A neutral vacant Hf site (Va_Hf) in orthorhombic Hf2Ga3Al (space group Cmmm) (Hf-rich) was studied in DFT (r2SCAN), where its formation energy E_f equals 2.33 eV.
Within DFT (r2SCAN), a neutral vacant O site (Va_O) in ilmenite-type LiNbO3 (O-rich) is found to have a formation energy E_f of 5.82 eV.